Calculated properties

Task: estimate the r2SCAN+rVV10 result for an amorphous solid of 30.0% CaO, 10.0% Al2O3, 60.0% SiO2 by moles (remark: a learned potential made the glass; this method failed its lab check; its conductivities tend to be low).
Answer: Allen-Feldman thermal conductivity (100 K) 0.449 W/(m K), Allen-Feldman thermal conductivity (150 K) 0.618 W/(m K), Allen-Feldman thermal conductivity (200 K) 0.732 W/(m K), Allen-Feldman thermal conductivity (250 K) 0.813 W/(m K), Allen-Feldman thermal conductivity (400 K) 0.950 W/(m K) and Allen-Feldman thermal conductivity (500 K) 0.998 W/(m K)

Task: estimate the r2SCAN+rVV10 result for amorphous Ge44Se28Te28 (remark: a learned potential made the glass; this method failed its lab check; its conductivities tend to be low).
Answer: Allen-Feldman thermal conductivity (100 K) 0.158 W/(m K), Allen-Feldman thermal conductivity (150 K) 0.166 W/(m K), Allen-Feldman thermal conductivity (200 K) 0.169 W/(m K), Allen-Feldman thermal conductivity (250 K) 0.171 W/(m K), Allen-Feldman thermal conductivity (400 K) 0.173 W/(m K) and Allen-Feldman thermal conductivity (500 K) 0.173 W/(m K)

Task: estimate the r2SCAN+rVV10 result for amorphous Si72Y18Al10 oxide (remark: a learned potential made the glass; this method failed its lab check; its conductivities tend to be low).
Answer: Allen-Feldman thermal conductivity (600 K) 0.963 W/(m K)

Q: What does r2SCAN+rVV10 give for Zr$_{13}$Te$_{20.3}$O$_{66.7}$ glass (remark: a learned potential made the glass; this method failed its lab check; its conductivities tend to be low)?
A: The Allen-Feldman thermal conductivity (100 K) is 0.311 W/(m K), the Allen-Feldman thermal conductivity (150 K) is 0.412 W/(m K), the Allen-Feldman thermal conductivity (200 K) is 0.484 W/(m K), the Allen-Feldman thermal conductivity (250 K) is 0.536 W/(m K), the Allen-Feldman thermal conductivity (400 K) is 0.622 W/(m K) and the Allen-Feldman thermal conductivity (500 K) is 0.650 W/(m K).

Task: estimate the r2SCAN+rVV10 result for Sn–O–Sb glass (31.8 at.% Sn, 66.9 at.% O and 1.3 at.% Sb) (remark: a learned potential made the glass; this method failed its lab check; its conductivities tend to be low).
Answer: Allen-Feldman thermal conductivity (600 K) 0.946 W/(m K)

Task: estimate the r2SCAN+rVV10 result for AsSbTe glass (atomic ratio As:Sb:Te = 32:31:37) (remark: a learned potential made the glass; this method failed its lab check; its conductivities tend to be low).
Answer: Allen-Feldman thermal conductivity (600 K) 0.152 W/(m K)

Q: What does r2SCAN+rVV10 give for Ga–Sn–Zn–O glass (17.5 at.% Ga, 13.6 at.% Sn, 7.8 at.% Zn and 61.2 at.% O) (remark: a learned potential made the glass; this method failed its lab check; its conductivities tend to be low)?
A: The Allen-Feldman thermal conductivity (100 K) is 0.479 W/(m K), the Allen-Feldman thermal conductivity (150 K) is 0.643 W/(m K), the Allen-Feldman thermal conductivity (200 K) is 0.756 W/(m K), the Allen-Feldman thermal conductivity (250 K) is 0.834 W/(m K), the Allen-Feldman thermal conductivity (400 K) is 0.957 W/(m K) and the Allen-Feldman thermal conductivity (500 K) is 0.994 W/(m K).

Task: estimate the r2SCAN+rVV10 result for Hf–Ta–Al–Zr–O glass (12.2 at.% Hf, 10.2 at.% Ta, 8.3 at.% Al, 2.3 at.% Zr and 67 at.% O) (remark: a learned potential made the glass; this method failed its lab check; its conductivities tend to be low).
Answer: Allen-Feldman thermal conductivity (100 K) 0.373 W/(m K), Allen-Feldman thermal conductivity (150 K) 0.519 W/(m K), Allen-Feldman thermal conductivity (200 K) 0.630 W/(m K), Allen-Feldman thermal conductivity (250 K) 0.713 W/(m K), Allen-Feldman thermal conductivity (400 K) 0.855 W/(m K) and Allen-Feldman thermal conductivity (500 K) 0.901 W/(m K)

Task: estimate the r2SCAN+rVV10 result for amorphous Si93Al7 oxynitride with 48% N (remark: a learned potential made the glass; this method failed its lab check; its conductivities tend to be low).
Answer: Allen-Feldman thermal conductivity (600 K) 1.41 W/(m K)

Task: estimate the r2SCAN+rVV10 result for Sn–In–Hf–Zn–O glass (18.2 at.% Sn, 8.2 at.% In, 6.1 at.% Hf, 3.2 at.% Zn and 64.2 at.% O) (remark: a learned potential made the glass; this method failed its lab check; its conductivities tend to be low).
Answer: Allen-Feldman thermal conductivity (100 K) 0.429 W/(m K), Allen-Feldman thermal conductivity (150 K) 0.574 W/(m K), Allen-Feldman thermal conductivity (200 K) 0.677 W/(m K), Allen-Feldman thermal conductivity (250 K) 0.750 W/(m K), Allen-Feldman thermal conductivity (400 K) 0.864 W/(m K) and Allen-Feldman thermal conductivity (500 K) 0.899 W/(m K)

Task: estimate the r2SCAN+rVV10 result for Si–Ca–O–N glass (36.2 at.% Si, 5.4 at.% Ca, 19.9 at.% O and 38.6 at.% N) (remark: a learned potential made the glass; this method failed its lab check; its conductivities tend to be low).
Answer: Allen-Feldman thermal conductivity (100 K) 0.438 W/(m K), Allen-Feldman thermal conductivity (150 K) 0.681 W/(m K), Allen-Feldman thermal conductivity (200 K) 0.863 W/(m K), Allen-Feldman thermal conductivity (250 K) 0.999 W/(m K), Allen-Feldman thermal conductivity (400 K) 1.24 W/(m K) and Allen-Feldman thermal conductivity (500 K) 1.33 W/(m K)

Task: estimate the r2SCAN+rVV10 result for GeSbTeSe glass (atomic ratio Ge:Sb:Te:Se = 28:16:29:27) (remark: a learned potential made the glass; this method failed its lab check; its conductivities tend to be low).
Answer: Allen-Feldman thermal conductivity (100 K) 0.138 W/(m K), Allen-Feldman thermal conductivity (150 K) 0.145 W/(m K), Allen-Feldman thermal conductivity (200 K) 0.148 W/(m K), Allen-Feldman thermal conductivity (250 K) 0.149 W/(m K), Allen-Feldman thermal conductivity (400 K) 0.150 W/(m K) and Allen-Feldman thermal conductivity (500 K) 0.151 W/(m K)

Task: estimate the r2SCAN+rVV10 result for Si:H glass (72 at.% Si and 28 at.% H, density 2.260 g/cm³) (remark: a learned potential made the glass; this method failed its lab check; its conductivities tend to be low).
Answer: Allen-Feldman thermal conductivity (600 K) 0.667 W/(m K)

Q: What does r2SCAN+rVV10 give for amorphous Hf68Si32 oxynitride with 22% N (remark: a learned potential made the glass; this method failed its lab check; its conductivities tend to be low)?
A: The Allen-Feldman thermal conductivity (600 K) is 0.819 W/(m K).

Q: What does r2SCAN+rVV10 give for SiC$_{0.695}$ glass (density 2.474 g/cm³) (remark: a learned potential made the glass; this method failed its lab check; its conductivities tend to be low)?
A: The Allen-Feldman thermal conductivity (100 K) is 0.429 W/(m K), the Allen-Feldman thermal conductivity (150 K) is 0.648 W/(m K), the Allen-Feldman thermal conductivity (200 K) is 0.794 W/(m K), the Allen-Feldman thermal conductivity (250 K) is 0.889 W/(m K), the Allen-Feldman thermal conductivity (400 K) is 1.03 W/(m K) and the Allen-Feldman thermal conductivity (500 K) is 1.07 W/(m K).

Q: What does r2SCAN+rVV10 give for amorphous Hf82Al18 oxide (remark: a learned potential made the glass; this method failed its lab check; its conductivities tend to be low)?
A: The Allen-Feldman thermal conductivity (100 K) is 0.400 W/(m K), the Allen-Feldman thermal conductivity (150 K) is 0.565 W/(m K), the Allen-Feldman thermal conductivity (200 K) is 0.696 W/(m K), the Allen-Feldman thermal conductivity (250 K) is 0.793 W/(m K), the Allen-Feldman thermal conductivity (400 K) is 0.956 W/(m K) and the Allen-Feldman thermal conductivity (500 K) is 1.01 W/(m K).